{"formula": "4H-stannic sulfide", "case": "(0001) biaxial strain, ε = +2%", "xc": "r2SCAN+rVV10", "average volume per atom [Å3/atom]": 23.6}
{"formula": "MgHg2Zn3S6", "sg": "P3m1", "xc": "optPBE-vdW", "calculated minimum vertical band gap [eV]": 0.671}
{"formula": "KNa2P", "sg": "Fm-3m", "xc": "PBEsol+D3(BJ)", "formation energy from the elements [eV atom⁻¹]": -0.42}
{"formula": "GaAlN2", "sg": "R-3m", "case": "under 9 GPa", "xc": "r2SCAN meta-GGA", "volume strain εV [%]": -3.164}
{"formula": "Mg2ZnY2Mn", "sg": "I4mm", "xc": "PET-OMat-S (machine-learned potential)", "remark": "doubtful: the cell and its end members may not have kept one structure", "mixing energy relative to Mg3Y2Mn and Zn3Y2Mn in the P4/mmm structure [meV atom⁻¹]": 17.74}
{"formula": "HfV3C2N2", "sg": "P3m1", "xc": "HSE06 hybrid DFT", "remark": "doubtful: it includes the strain energy of another functional's geometry", "formation energy from the elements [eV atom⁻¹]": -0.64}
{"formula": "Ag2HgGeSe4", "sg": "I-42m", "case": "on the lattice of K2HgGeSe4", "xc": "HSE06 hybrid DFT", "avg. NN distance rNN [Å]": 2.676, "⟨dNN⟩ (Ag site, 14-fold coordination) [Å]": 3.656}
{"formula": "CoPtSi4", "sg": "P4/mmm", "case": "under 6 GPa", "xc": "LAK", "electronic DOS in a window of about ±0.2 eV centered on the Fermi energy [states/eV per atom]": 0.210}
{"formula": "Ca4N2BrI", "sg": "R-3m", "xc": "optB88-vdW", "formation energy from the elements [eV atom⁻¹]": -1.65}
{"formula": "Li2IBr", "sg": "I-42d", "xc": "HSE06+BSE", "lowest direct exciton binding energy [eV]": 0.578, "lowest bright exciton energy [eV]": 4.873, "refractive index at λ = 589 nm from the Bethe–Salpeter equation": 1.919}
{"formula": "Na2RuZnC6N6", "sg": "Fm-3m", "xc": "MACE-MPA-0 (machine-learned potential)", "arithmetic mean of the Voigt and Reuss shear moduli [GPa]": 8.88, "modulus of elasticity (Hill average) [GPa]": 25.50, "elastic stiffness constant C11 [GPa]": 92.82, "elastic stiffness constant C12 [GPa]": 51.83, "elastic stiffness constant C44 [GPa]": 4.68, "isotropic Poisson ratio (VRH)": 0.435}
{"formula": "Sr2AgAl", "sg": "P4/mmm", "xc": "SG4", "remark": "doubtful", "electronic DOS in a window of about ±0.2 eV centered on the Fermi energy [states/eV per atom]": 0.704}
{"formula": "HfZrAg2", "sg": "P4mm", "xc": "rev-vdW-DF2", "average volume per atom [Å3/atom]": 19.8}
{"formula": "Ta2Se3", "sg": "P2_1/m", "xc": "MACE-MPA-0 (machine-learned potential)", "lowest optical phonon frequency at Γ (imaginary shown as negative) [cm^-1]": 63.05}
{"formula": "YCuOSe", "sg": "P4/nmm", "xc": "r2SCAN meta-GGA", "total (electronic + ionic) dielectric constant": 18.9}
{"formula": "Sb2SO6", "sg": "C2/c", "case": "(010) biaxial strain, ε∥ = -2.25%, ε⊥ = 0", "xc": "r2SCAN meta-GGA", "total (electronic + ionic) dielectric constant": 13.2}
{"formula": "Mn2NiPt9", "sg": "P-3m1", "case": "+0.8% biaxial strain in the (0001) plane", "xc": "DFT (PBEsol)", "remark": "without LO-TO splitting", "maximum zone-center phonon frequency (no LO-TO splitting) [cm^-1]": 217}
{"formula": "ZrTiGe", "sg": "I4/mmm", "xc": "HSE06 hybrid DFT", "remark": "without LO-TO splitting", "maximum zone-center phonon frequency (no LO-TO splitting) [cm^-1]": 325}
{"formula": "SnGe5C2", "sg": "Cmm2", "xc": "PET-OMAD-S (machine-learned potential)", "bulk modulus B [GPa]": 95}
{"formula": "CsNaCdO2", "sg": "C2/m", "xc": "rVV10", "remark": "doubtful: it includes the strain energy of another functional's geometry", "formation energy from the elements [eV atom⁻¹]": -1.33}
{"formula": "Mg3CoMn6O16", "sg": "P3m1", "xc": "BEEF-vdW", "remark": "not the ground state", "largest local spin magnetic moment μ_spin [Bohr magnetons]": 2.808, "mixing energy relative to Mg2Mn3O8 and Co2Mn3O8 in the P63mc structure [meV atom⁻¹]": -3.520}
{"formula": "Ta3NbAs4O4", "sg": "P1", "xc": "HSE03", "electronic DOS in a window of about ±0.4 eV centered on the Fermi energy [states/eV per atom]": 0.261}
{"formula": "K2SeS", "sg": "P6_3mc", "case": "(0001) biaxial strain, ε = +4.5%", "xc": "r2SCAN meta-GGA", "out-of-plane strain ε⊥ for the (0001) orientation [%]": -3.464}
{"formula": "BeCdSe2", "sg": "P-4m2", "case": "+1% biaxial strain in the (001) plane, other dimensions held", "xc": "r2SCAN meta-GGA", "calculated Eg [eV]": 1.98}
{"formula": "CaPtN", "sg": "P42/mmc", "case": "+4.5% biaxial strain in the (110) plane", "xc": "PET-MAD-S 1.6 (machine-learned potential)", "elastic strain energy [meV atom⁻¹]": 18.36, "mean in-plane stress σ∥ (positive = tensile) [GPa]": 3.575}
{"formula": "CuSi", "sg": "Pm-3m", "xc": "PET-OMAD-S (machine-learned potential)", "average volume per atom [Å3/atom]": 12.9}
{"formula": "TiPt2Se4Te2", "sg": "P-3m1", "case": "ε = +2% along [11-20], all other strain components zero", "xc": "rVV10", "electronic DOS in a window of about ±0.2 eV centered on the Fermi energy [states/eV per atom]": 0.405, "spin polarization near the Fermi level [%]": 54.31, "largest local spin magnetic moment μ_spin [Bohr magnetons]": 0.314, "elastic strain energy [meV atom⁻¹]": 3.518, "uniaxial stress (+ tensile, − compressive) [GPa]": 2.325}
{"formula": "Al2ZrO5", "sg": "Cmcm", "xc": "r2SCAN+D3(BJ)", "remark": "without LO-TO splitting", "maximum zone-center phonon frequency (no LO-TO splitting) [cm^-1]": 865}
{"formula": "Ti5Ir", "sg": "P4/mmm", "xc": "WC", "electronic DOS in a window of about ±0.2 eV centered on the Fermi energy [states/eV per atom]": 1.271}
{"formula": "NaBeP", "sg": "P-6m2", "xc": "DFT (PBEsol)", "average volume per atom [Å3/atom]": 17.2}
{"formula": "ZnHOF", "sg": "Cm", "xc": "DFT (PBEsol)", "total (electronic + ionic) dielectric constant": 7.8}
{"formula": "ZrMg2Ga", "sg": "I4/mmm", "xc": "PET-OMAD-S (machine-learned potential)", "arithmetic mean of the Voigt and Reuss shear moduli [GPa]": 17.54, "modulus of elasticity (Hill average) [GPa]": 47.89, "elastic stiffness constant C11 [GPa]": 89.52, "elastic stiffness constant C12 [GPa]": 88.90, "elastic stiffness constant C13 [GPa]": 26.63, "elastic stiffness constant C33 [GPa]": 86.25}